Calculated properties

## AsGa₃Sb₂(112̄0) (No. 156), thickness t = 8.5 Å
DFT (PBEsol) results
γ_surf: 0.55 J m-2